FeGaIrO$_{6}$ in P-31c by r2SCAN+U → zz component of the Fe electric-field-gradient tensor in its principal axis system -0.56 ×10²¹ V/m², iron electric field gradient (EFG) asymmetry parameter 0.29, zz component of the Ga electric-field-gradient tensor in its principal axis system -1.88 ×10²¹ V/m², gallium electric field gradient (EFG) asymmetry parameter 0.76, Ga NQCC (absolute value) 7.76 MHz, highest NQR transition frequency for Ga 4.24 MHz
NbGe2 in I4/mmm by r2SCAN → intraband plasma frequency 5.48 eV, RMS Fermi velocity 8.18 ×10⁵ m/s, ρ·λ 13.9 ×10⁻¹⁶ Ω m², minimum plasma frequency 4.65 eV, maximum plasma energy ħω_p 5.85 eV, electrical resistivity times electron mean free path (ρ·λ) for transport along the best axis 12.6 ×10⁻¹⁶ Ω m²
Sr3Pd2Pt7 in R-3m by r2SCAN → CIELAB lightness 83, redness (a*) -2, colour coordinate b* 5, CIELAB chroma 6
TlNb(AsO$_{4}$)$_{2}$ in P-3m1 by r2SCAN + spin-orbit coupling → energy separation of the spin-split valence bands 0.00 meV, α (VB spin splitting) 0.00 eV Å, conduction-band spin splitting 0.00 meV, conduction-band spin-splitting coefficient α 0.00 eV Å
Na$_{2}$Cd$_{2}$Se$_{2}$S in C2/m by r2SCAN+rVV10 shifted to the HSE06 gap → refractive index at 589 nm for light polarized at 22° to a 2.41, n$_{b}$(589 nm) 2.43, n (λ = 589 nm, E at 47° to c) 2.51
C$_{14}$H$_{17}$FN$_{2}$O$_{2}$S in P2$_{1}$ by r2SCAN+rVV10 → zz component of the S electric-field-gradient tensor in its principal axis system -19.8 ×10²¹ V/m², sulfur electric field gradient (EFG) asymmetry parameter 0.58, S NQCC (absolute value) 33.2 MHz, highest NQR transition frequency for S 17.5 MHz, zz component of the F electric-field-gradient tensor in its principal axis system 28.1 ×10²¹ V/m², fluorine electric field gradient (EFG) asymmetry parameter 0.14
Sr$_{2}$AcRuO$_{6}$ in P2$_{1}$/c by r2SCAN → calculated smallest direct band-gap energy E$_{g}$,dir 1.51 eV, calculated band gap including spin-orbit coupling 1.35 eV
YHfRu$_{2}$ in P4/mmm by r2SCAN → real part of the dielectric function at 633 nm 0.18, imaginary part of the dielectric function at 633 nm 19